Simulation summary

## HfPt5Pb2 (space group I4/mmm)
PBEsol results
remark: doubtful: the cell and its end members may not have kept one structure
mixing energy relative to Hf3Pb and Pt3Pb in the Pm-3m structure: -180.1 meV/atom

## HfPt2Pb (space group P4/mmm)
HSE06 results
remark: doubtful: the cell and its end members may not have kept one structure
mixing energy relative to Hf3Pb and Pt3Pb in the Pm-3m structure: -343.0 meV/atom